{"formula": "the reaction Al(CH3)2ClF* → Al(CH3)2Cl* + F* on Al/Ru-terminated RuAl(110)", "xc": "rev-vdW-DF2", "remark": "this method missed its lab check; an adsorbate has partly split; only an estimate, as no saddle converged", "activation barrier from the adsorbed reactant [eV]": 0.81}
{"formula": "SiH3CH3* → SiH2CH3* + H* over Si-terminated TaSi2(10-12) in the presence of 3.9 N(CH3)2 per nm²", "case": "supercell area of 1.53 nm²", "xc": "rev-vdW-DF2", "remark": "this method missed its lab check on clean surfaces' barriers; an adsorbed state may be short-lived; the surface itself rearranges; the layer rearranges into a higher form than its reference, and a lower one may exist; getting through the layer probably has a higher barrier", "activation barrier from the adsorbed reactant [eV]": 0.05}
{"formula": "Ta(N(CH3)2)4(NH3)* → Ta(N(CH3)2)4(NH2)* + H* on ε-TaN(10-11) (N-terminated)", "xc": "rev-vdW-DF2", "remark": "this method missed its lab check", "activation barrier from the adsorbed reactant [eV]": 0.49}
{"formula": "reaction NiCp(NO)* → Ni(Cp)* + NO* on Al/Ni-terminated NiAl(110) precovered with 4.3 C2H5 per nm²", "case": "supercell area of 0.94 nm²", "xc": "optB88-vdW//rev-vdW-DF2", "remark": "the same calculation in rev-vdW-DF2 missed its lab check on clean surfaces' barriers; the layer rearranges into a higher form than its reference, and a lower one may exist; the barrier may be too high, as the path starts above the reactants' lowest state", "activation barrier from the adsorbed reactant [eV]": 0.83}
{"formula": "formation of cyclo[CH(SiCl2)CHCHCHCH]* and Cl* from cyclo[CH(SiCl3)CHCHCHCH]* on the Ti5Si3(0001) facet with Si/Ti termination", "xc": "r2SCAN+rVV10//rev-vdW-DF2", "remark": "the same calculation in rev-vdW-DF2 missed its lab check; run without spin, with rev-vdW-DF2's change with spin added; the program warned about an electronic state", "activation barrier from the adsorbed reactant [eV]": 0.58, "energy of the transition state relative to the gas-phase reactant [eV]": -1.81}
{"formula": "elementary step CHC* + * → CH* + C* on Rh(100)", "xc": "r2SCAN+rVV10//rev-vdW-DF2", "remark": "the same calculation in rev-vdW-DF2 missed its lab check", "activation barrier from the adsorbed reactant [eV]": 1.11}
{"formula": "reaction Hf(NH2)CpCl* → Hf(NH2)Cl* + (Cp)* on Hf/N-terminated HfN(100)", "xc": "RPBE//rev-vdW-DF2", "remark": "a much lower path may exist", "activation barrier from the adsorbed reactant [eV]": 1.41}
{"formula": "NH2N(a) → NH2(a) + N(a) on the Ir(100) facet", "xc": "rev-vdW-DF2", "remark": "this method missed its lab check", "activation barrier from the adsorbed reactant [eV]": 0.56}